Computed values

HISS predicts that a Ge_Zn center in zincblende zinc(II) selenide (F-43m) (total magnetic moment 0 μB for q = +2 and 1 μB for q = +1) (remark: this method missed its lab check) has an ε(2+/+) − Ev of 1.42 eV and an Ec − ε(2+/+) of 1.44 eV. r2SCAN with HSE06 band edges predicts that a vanadium dopant on an Al site in B3 aluminium phosphide (remark: less sure for a partly filled d or f shell; this method missed its lab check) has an ε(+/0) − Ev of 0.43 eV and a donor ionization energy (+/0) of 1.85 eV. DD-RSH-CAM predicts that vanadium (V, which isn't a vacancy) on Nb's site in ferroelectric LiNbO3 (R3c) (remark: less sure for a partly filled d or f shell; the carriers may be the host's own; a charge may not be stable; this method missed its lab check) has an ε(2+/0) − Ev of 2.22 eV and an Ec − ε(2+/0) of 3.97 eV. HSE06 on r2SCAN geometries gives interstitial Pt in amorphous HfO2 (average of the lowest-energy sites of the cells) (remark: not checked against measurements; a learned potential made the glass) an ε(4+/2+) − Ev of 1.32 eV, an ε(2+/0) − Ev of 2.72 eV and an acceptor ionization energy (0/-) of 4.57 eV. rev-vdW-DF2 predicts that interstitial Mo inside the layer of free-standing monolayer MoSi2N4 (remark: the same atoms are lower as another defect; such values missed their lab check) has an ε(+/0) − Ev of 0.40 eV, a donor ionization energy (+/0) of 1.37 eV, an absolute (+1/0) transition level (vacuum level = 0) of -5.18 eV, an acceptor ionization energy (0/-) of 2.12 eV, an Ec − ε(0/-) of -0.35 eV and an absolute (0/-1) transition level (vacuum level = 0) of -3.46 eV. HSE06 predicts that a Cr_Mg center in MgZn7Se8 (F-43m) (alloy with ordered site occupancies) (remark: less sure for a partly filled d or f shell; the host's gap may be too narrow; this method missed its lab check) has an ε(+/0) − Ev of 0.57 eV, a donor ionization energy (+/0) of 1.92 eV, an acceptor ionization energy (0/-) of 2.31 eV and an Ec − ε(0/-) of 0.18 eV. r2SCAN gives a Cr_Al center in zincblende aluminum arsenide (lowest-energy structure taken separately for each charge) (remark: not checked against measurements) an acceptor ionization energy (0/-) of 1.06 eV, a linear pressure coefficient of ε(0/-1) − E_VBM of 18 meV/GPa and a pressure coefficient of the (0/-1) transition level relative to the conduction band, as depth below the CBM of -38 meV/GPa. HISS predicts that V_O–In_Zn in zincite (zinc(II) oxide) (M_tot = 0 μ_B at q = +3, M_tot = 1 μ_B at q = +2, metastable state at q = +2) (remark: one charge is never the lowest (negative U); the pair isn't bound at some charges; this method missed its lab check) has an ε(3+/2+) − Ev of 1.58 eV and an Ec − ε(3+/2+) of 1.88 eV. HISS gives F on O's site in HfZrO4 (Pc) (on the O site with 1 Hf + 2 Zr neighbours at a mean 2.11 Å, net spin 1 μB at charge 0 and 0 μB at charge -1) (remark: this method missed its lab check) an acceptor ionization energy (0/-) of 6.20 eV and an Ec − ε(0/-) of 0.30 eV. r2SCAN+rVV10 + SOC gives the Cl adatom on freestanding monolayer 2H-WS2 under 2% biaxial tensile strain (remark: such values missed their lab check) an ε(+/0) − Ev of -0.07 eV, a donor ionization energy (+/0) of 1.49 eV, an absolute (+1/0) transition level (vacuum level = 0) of -5.86 eV, an acceptor ionization energy (0/-) of 0.94 eV, an Ec − ε(0/-) of 0.49 eV and an absolute (0/-1) transition level (vacuum level = 0) of -4.86 eV. r2SCAN with HSE06 band edges predicts that a Sc_Cu center in cuprite copper(I) oxide (remark: spin-orbit coupling matters here, and is left out; less sure for a partly filled d or f shell) has an ε(2+/+) − Ev of 1.51 eV and an Ec − ε(2+/+) of 0.52 eV. HSE06 predicts that a Cd_Sr center in cubic STO (Pm-3m) (remark: the carriers may be the host's own; a charge may not be stable; the host's gap is unsure) has an ε(2+/0) − Ev of 0.77 eV and an Ec − ε(2+/0) of 2.56 eV. r2SCAN gives a N_i center in cubic gallium(III) arsenide (lowest-energy structure taken separately for each charge) an acceptor ionization energy (0/-) of 0.71 eV, a linear pressure coefficient of ε(0/-1) − E_VBM of -2 meV/GPa and a pressure coefficient of the (0/-1) transition level relative to the conduction band, as depth below the CBM of 113 meV/GPa. r2SCAN with HSE06 band edges predicts that vanadium (V, which isn't a vacancy) on Ba's site in tetragonal BaTiO3 (P4mm) (remark: the perfect host is probably unstable at 0 K; less sure for a partly filled d or f shell; the host's gap is unsure; this method missed its lab check) has an ε(3+/+) − Ev of 1.93 eV, an Ec − ε(3+/+) of 1.38 eV, an ε(+/0) − Ev of 3.13 eV and a donor ionization energy (+/0) of 0.18 eV. HSE06 gives a Ni_Zr center in m-zirconium dioxide (M_tot = 2 μ_B at q = +2, M_tot = 1 μ_B at q = +1, metastable state at q = +1) (remark: the same atoms are lower as another defect; the host itself traps this carrier about as well) an ε(2+/+) − Ev of 0.49 eV and an Ec − ε(2+/+) of 4.80 eV. HISS predicts that a Si_Al center in theta-aluminum oxide (4-fold O-coordinated Al site, mean distance 1.77 Å, total magnetic moment 1 μB for q = 0 and 0 μB for q = -1) (remark: one charge is never the lowest (negative U); this method missed its lab check) has an acceptor ionization energy (0/-) of 7.00 eV and an Ec − ε(0/-) of 0.83 eV. r2SCAN+rVV10 on r2SCAN geometries gives interstitial Mg in amorphous Zn2SiO4 (average of the lowest-energy sites of the cells) (remark: not checked against measurements; a learned potential made the glass; charge or spin leaves the guest in some cells; a charge between them is left out, as it didn't stay on the guest) an ε(2+/0) − Ev of 2.33 eV. DD-RSH-CAM gives a Ti_Ge center in Ge4Se3S (P-1) (ordered alloy, Wyckoff position 2i with 1 S and 2 Se neighbors at an average distance of 2.53 Å) (remark: less sure for a partly filled d or f shell; this method missed its lab check) an ε(+/0) − Ev of 0.54 eV and a donor ionization energy (+/0) of 0.87 eV. DD-r2SCAN predicts that H_i–Sn_Hf in baddeleyite-type hafnia (total magnetic moment 0 μB for q = +1 and 1 μB for q = 0) (remark: one charge is never the lowest (negative U)) has an ε(+/0) − Ev of 5.02 eV and a donor ionization energy (+/0) of 1.56 eV. HISS gives a Cl_C center in cubic diamond (carbon) (total magnetic moment 3 μB for q = 0 and 2 μB for q = -1) (remark: the spin is unsure; this method missed its lab check) an acceptor ionization energy (0/-) of 4.55 eV and an Ec − ε(0/-) of 1.47 eV. DD-r2SCAN gives N on O's site next to N on O's site in cubic Y2O3 (Ia-3) (in its lowest form at each charge) (remark: not checked against measurements) an ε(3+/2+) − Ev of 2.13 eV, a linear pressure coefficient of ε(+3/+2) − E_VBM of -34 meV/GPa and a pressure coefficient of the (+3/+2) transition level relative to the conduction band, as depth below the CBM of 63 meV/GPa. r2SCAN predicts that C on O's site in bixbyite In2O3 (Ia-3) (net spin 1 μB at charge +3 and 0 μB at charge +2) (remark: it has rearranged away from the named sites; a lower state was found; one charge is never the lowest (negative U); this method missed its lab check) has an ε(3+/2+) − Ev of 0.84 eV and an Ec − ε(3+/2+) of 0.83 eV. HSE06 + a hydrogenic model with r2SCAN's band mass predicts that a B_Te center in alpha-antimony(III) telluride (Wyckoff position 6c, coordinated by 3 Sb at an average distance of 3.00 Å) (remark: an unsure finite-size correction; spin-orbit coupling matters here, and is left out; this method missed its lab check) has an acceptor ionization energy (0/-) of 0.00 eV and an Ec − ε(0/-) of 0.47 eV. DD-r2SCAN gives Ti_Si–Ge_Si in 4H-silicon carbide (on a hexagonal Si lattice site and a quasi-cubic Si lattice site, respectively, total spin moment 0 μB in the 0 charge state and 1 μB in the -1 charge state) (remark: the pair isn't bound at some charges) an acceptor ionization energy (0/-) of 3.15 eV and an Ec − ε(0/-) of 0.36 eV. G0W0 from r2SCAN + r2SCAN relaxation energies predicts that a Si_i center in GaAl3P4 (P-43m) (alloy with ordered site occupancies) (remark: a lower state may be missing; a charge may not be stable; not converged with the cell's size; not checked against measurements) has an acceptor ionization energy (0/-) of 2.45 eV. DD-RSH-CAM predicts that a W_Ga center in Ga7AlAs8 (F-43m) (ordered-alloy cell, site 4a, As coordination number 4, mean interatomic distance to these As atoms 2.46 Å) (remark: spin-orbit coupling matters here, and is left out; less sure for a partly filled d or f shell) has an ε(+/0) − Ev of 0.95 eV, a donor ionization energy (+/0) of 0.75 eV, an acceptor ionization energy (0/-) of 1.50 eV and an Ec − ε(0/-) of 0.21 eV. HISS gives H_i–In_Ga in wurtzite gallium(III) nitride (P6_3mc) (M_tot = 1 μ_B at q = 0, M_tot = 0 μ_B at q = -1, metastable state at q = 0) (remark: one charge is never the lowest (negative U); the pair isn't bound at some charges; this method missed its lab check) an acceptor ionization energy (0/-) of 2.28 eV and an Ec − ε(0/-) of 1.78 eV. r2SCAN predicts that Os on Cd's site in zinc-blende CdTe (F-43m) (net spin 2 μB at charge 0 and 3 μB at charge -1) (remark: the spin is unsure; this method missed its lab check) has an acceptor ionization energy (0/-) of 1.13 eV and an Ec − ε(0/-) of 0.04 eV. r2SCAN+rVV10 with HSE06 band edges predicts that a Pt_Ge center in α-germanium monoselenide (remark: spin-orbit coupling matters here, and is left out; less sure for a partly filled d or f shell; a charge may not be stable) has an ε(2-/3-) − Ev of 1.28 eV and an Ec − ε(2-/3-) of 0.08 eV. DD-PBE0 on r2SCAN geometries predicts that an extra Ir atom in amorphous Y2Si2O7 (mean over cells' lowest sites) (remark: not checked against measurements; a learned potential made the glass) has an ε(3+/2+) − Ev of 3.30 eV, an ε(2+/+) − Ev of 3.51 eV and an ε(+/-) − Ev of 4.78 eV. r2SCAN+rVV10 with HSE06 band edges gives an Ag_As center in arsenic selenide (C2/m) (at the 4i position with 6 Se nearest neighbours at 2.68 Å on average) (remark: less sure for a partly filled d or f shell; a charge may not be stable; this method missed its lab check) an acceptor ionization energy (0/-) of 0.24 eV, an Ec − ε(0/-) of 0.82 eV, an ε(-/2-) − Ev of 0.28 eV, an Ec − ε(-/2-) of 0.79 eV, an ε(2-/4-) − Ev of 0.93 eV and an Ec − ε(2-/4-) of 0.13 eV. DD-r2SCAN gives a Pb_Zn center in zincblende zinc sulphide (lowest-energy structure taken separately for each charge) (remark: not checked against measurements) an ε(2+/+) − Ev of 0.81 eV, a linear pressure coefficient of ε(+2/+1) − E_VBM of -2 meV/GPa and a pressure coefficient of the (+2/+1) transition level relative to the conduction band, as depth below the CBM of 63 meV/GPa.